[GGA-PBEsol] tetragonal Mn₃Ag₂Cu₅ [P4/mmm, #123], +1.6% equibiaxial strain in (001), other strain components zero: mean nearest-neighbour distance = 2.596 Å, shortest Mn nearest-neighbour distance = 2.552 Å, longest Mn–X distance (X = first-shell neighbor) = 3.147 Å
[GGA-PBEsol] MoReSe₄, 2D sheet: mean nearest-neighbour distance = 2.501 Å, thickness d from the bottommost to the topmost atom = 3.587 Å, lattice parameter a = 3.184 Å, b = 5.677 Å, mean Se-site bond distance (CN = 3) = 2.523 Å
[GGA-PBEsol] trigonal Sn₂CdSeTe₂ [P3m1, #156], with the lattice vectors of Sn₂GeSeTe₂: mean nearest-neighbour distance = 2.988 Å, mean Cd-site bond distance (CN = 6) = 2.940 Å
[PBE+D3(BJ)] monoclinic InS [C2/m, #12], with the lattice vectors of InSe: mean nearest-neighbour distance = 2.581 Å, mean S-site bond distance (CN = 3) = 2.609 Å
[GGA-PBEsol] trigonal LaAlPAs [P3m1, #156], with the lattice vectors of InAlPAs: mean nearest-neighbour distance = 2.442 Å, mean La-site bond distance (CN = 4) = 2.727 Å
[r²SCAN] hexagonal MgCo₆P₄ [P-6m2, #187], ε = +2% along [0001], all other strain components zero: mean nearest-neighbour distance = 2.255 Å, shortest Mg nearest-neighbour distance = 2.697 Å, longest Mg–X distance (X = first-shell neighbor) = 2.821 Å
[GGA-PBEsol] rhombohedral Sc₂AlGaO₆ [R3, #146], with the lattice vectors of V₂AlGaO₆: mean nearest-neighbour distance = 1.888 Å, mean Sc-site bond distance (CN = 6) = 2.067 Å
[GGA-PBE] rhombohedral Ca₂MgZn₃O₆ [R3, #146], -3% equibiaxial strain in (0001), other strain components zero: mean nearest-neighbour distance = 1.991 Å, shortest Ca nearest-neighbour distance = 2.143 Å, longest Ca–X distance (X = first-shell neighbor) = 2.451 Å
[r²SCAN] tetragonal Pb₄SeSTe₂ [P4/mmm, #123], shear strain of +1.5% between the [001] and [110] directions: mean nearest-neighbour distance = 3.164 Å, shortest S nearest-neighbour distance = 3.164 Å, longest S–X distance (X = first-shell neighbor) = 3.168 Å
[GGA-PBE] rhombohedral GeTiN₂ [R-3m, #166], with the lattice vectors of SnTiN₂: mean nearest-neighbour distance = 2.246 Å, mean Ge-site bond distance (CN = 6) = 2.541 Å
[GGA-PBEsol] CaC2-type BaO₂, +1.6% equibiaxial strain in (100), other strain components zero: mean nearest-neighbour distance = 1.885 Å, shortest O nearest-neighbour distance = 1.483 Å, longest O–X distance (X = first-shell neighbor) = 1.483 Å
[GGA-PBE] RbC8 [P6/mmm], +3% biaxial strain in the (0001) plane, other dimensions held: mean nearest-neighbour distance = 1.676 Å, shortest Rb nearest-neighbour distance = 3.270 Å, longest Rb–X distance (X = first-shell neighbor) = 3.270 Å
[r²SCAN] monoclinic ZrWMo₂N₄ [P2/m, #10], ε = +3% along [010], all other strain components zero: mean nearest-neighbour distance = 2.200 Å, shortest Mo nearest-neighbour distance = 2.214 Å, longest Mo–X distance (X = first-shell neighbor) = 2.256 Å
[GGA-PBEsol] La2Cl3Br3 [Pm], +1.8% shear strain between [010] and [001]: mean nearest-neighbour distance = 2.956 Å, shortest Br nearest-neighbour distance = 3.034 Å, longest Br–X distance (X = first-shell neighbor) = 3.691 Å
[GGA-PBEsol] rhombohedral ordered Ta₀.₆Nb₀.₄C [R-3m, #166], ε = +2% along [11-20], all other strain components zero: mean nearest-neighbour distance = 2.219 Å, shortest Nb nearest-neighbour distance = 2.221 Å, longest Nb–X distance (X = first-shell neighbor) = 2.255 Å
[r²SCAN] orthorhombic Ca₂CuO₃ [Immm, #71], shear strain of +2.4% between the [001] and [100] directions: mean nearest-neighbour distance = 2.053 Å, shortest O nearest-neighbour distance = 1.896 Å, longest O–X distance (X = first-shell neighbor) = 1.943 Å
[GGA-PBE] orthorhombic BAlAsSb [Pmm2, #25], with the lattice vectors of BAlPSb: mean nearest-neighbour distance = 2.228 Å, mean As-site bond distance (CN = 2) = 2.112 Å
[r²SCAN] monoclinic AlB₃N₂As₂ [Cm, #8], with the lattice vectors of AlB₃N₂P₂: mean nearest-neighbour distance = 1.732 Å, average As-site bond length (first coordination sphere) = 1.988 Å
[GGA-PBE] monoclinic Hf₂Ti₃B₂C₃ [Cm, #8], +1% equibiaxial strain in (010), other strain components zero: mean nearest-neighbour distance = 2.226 Å, shortest C nearest-neighbour distance = 2.154 Å, longest C–X distance (X = first-shell neighbor) = 2.359 Å
[GGA-PBEsol] trigonal SnZnO₂ [P3m1, #156], with the lattice vectors of CdZnO₂: mean nearest-neighbour distance = 2.050 Å, mean Sn-site bond distance (CN = 4) = 2.263 Å
[rev-vdW-DF2] trigonal TaMoSTe₃ [P3m1, #156], shear strain of +0.75% between the [1-100] and [0001] directions: mean nearest-neighbour distance = 2.658 Å, shortest S nearest-neighbour distance = 2.479 Å, longest S–X distance (X = first-shell neighbor) = 2.482 Å
[GGA-PBEsol] rhombohedral Ta₂WCo₉ [R3m, #160], ε = +1.5% along [0001], all other strain components zero: mean nearest-neighbour distance = 2.461 Å, shortest Ta nearest-neighbour distance = 2.535 Å, longest Ta–X distance (X = first-shell neighbor) = 2.610 Å
[GGA-PBEsol] monoclinic LuScSi₂O₇ [C2, #5], shear strain of +5.4% between the [010] and [001] directions: mean nearest-neighbour distance = 1.722 Å, shortest Si nearest-neighbour distance = 1.632 Å, longest Si–X distance (X = first-shell neighbor) = 1.645 Å
[GGA-PBE] hexagonal MnMoN₂ [P-6m2, #187], with the lattice vectors of WMoN₂: mean nearest-neighbour distance = 2.158 Å, mean Mn-site bond distance (CN = 6) = 2.277 Å
[GGA-PBEsol] L1₂-ordered Pt₃Ag, +1.5% equibiaxial strain in (110), other strain components zero: mean nearest-neighbour distance = 2.786 Å, shortest Ag nearest-neighbour distance = 2.786 Å, longest Ag–X distance (X = first-shell neighbor) = 2.827 Å
[DFT-LDA] monoclinic ordered HgSe₀.₇₅Te₀.₂₅ [Cm, #8], with the lattice vectors of Cd₄Se₃Te: mean nearest-neighbour distance = 2.621 Å, mean Hg-site bond distance (CN = 4) = 2.658 Å
[GGA-PBEsol] orthorhombic ordered Hf₀.₅Ti₀.₅O₂ [Pmn2₁, #31], -3.6% equibiaxial strain in (010), other strain components zero: mean nearest-neighbour distance = 1.870 Å, shortest Ti nearest-neighbour distance = 1.768 Å, longest Ti–X distance (X = first-shell neighbor) = 1.988 Å
[r²SCAN] orthorhombic TaVNbCN₂ [Amm2, #38], +3% equibiaxial strain in (010), other strain components zero: mean nearest-neighbour distance = 2.091 Å, shortest Ta nearest-neighbour distance = 2.198 Å, longest Ta–X distance (X = first-shell neighbor) = 2.218 Å
[GGA-PBEsol] orthorhombic PtSi [Pnma], +1.5% uniaxial strain along [100], other dimensions held: mean nearest-neighbour distance = 2.431 Å, shortest Si nearest-neighbour distance = 2.431 Å, longest Si–X distance (X = first-shell neighbor) = 2.885 Å
[GGA-PBE] rhombohedral AlCu [R-3m, #166], +2.4% equibiaxial strain in (10-10), other strain components zero: mean nearest-neighbour distance = 2.652 Å, shortest Al nearest-neighbour distance = 2.652 Å, longest Al–X distance (X = first-shell neighbor) = 2.849 Å
[GGA-PBEsol] PbP, 2D sheet: mean nearest-neighbour distance = 2.629 Å, thickness d from the bottommost to the topmost atom = 5.891 Å, lattice parameter a = 4.033 Å, b = 24.10 Å, mean Pb-site bond distance (CN = 4) = 2.727 Å
[r²SCAN] hexagonal K3Bi [P63/mmc], on the lattice of K3Sb: mean nearest-neighbour distance = 3.548 Å, mean Bi-site bond distance (CN = 11) = 3.759 Å